WSeTe, 2D sheet, -1.2% equibiaxial in-plane strain
functional: PBEsol+SOC
electron affinity χ: 3.62 eV